First-principles data

When a neutral missing Au atom (VAu) in Pd5AuIn3 (P63/mcm) (supercell of 36 atoms) is calculated with GGA-PBEsol, the electronic density of states near the Fermi level (within about 0.4 eV) is 0.360 states/eV per atom.
We ran GGA-PBEsol on a La2IrPd(0 1 0) slab (P21/m) (8.7 Å slab) and found that its mean distance to the closest neighbouring atom is 2.809 angstrom, its slab thickness d between the centres of the outermost atoms is 6.492 angstrom and its shortest nearest-neighbor distance is 2.726 angstrom.
We ran r²SCAN on a Ca3Mg2Ag(1 1 0) slab (P4/mmm) (7.9 Å slab) and found that its vacuum work function is 2.94 eV.
We ran HSE12s on CuTi2Te4 (I41/amd) (remark: doubtful: the cells may be in different spin or electronic states, so their differences needn't come from the stated change) and found that its maximum spin magnetic moment on a single atom is 0.968 Bohr magnetons.
We ran HSE on Pd4Sn (Fdd2) and found that its electronic density of states near the Fermi level (within about 0.4 eV) is 0.360 states/eV per atom.
When a substitutional Ga impurity at the B site (GaB) in Sc2CrIr5B2 (P4/mbm) (sublattice concentration 1/8) is calculated with GGA-PBEsol, the electronic density of states near the Fermi level (within about 0.4 eV) is 0.535 states/eV per atom, the spin polarization around the Fermi energy is 48.77 %, the M_tot per cell is 9.107 Bohr magnetons and the maximum spin magnetic moment on a single atom is 2.263 Bohr magnetons.
We ran r2SCAN+D3(BJ) on a substitutional Fe impurity at the Se site (FeSe) in 2H beta-gallium selenide (sublattice concentration 1/16) and found that its a-axis length is 3.740 angstrom, its c-axis lattice parameter is 15.63 angstrom, its mean dopant-site bond length (CN = 3) is 2.554 angstrom and its relative change in mean atomic volume is -3.752 %.
When Al4TeS3 (Pm-3m) is calculated with GGA-PBEsol, the B0 is 74 GPa.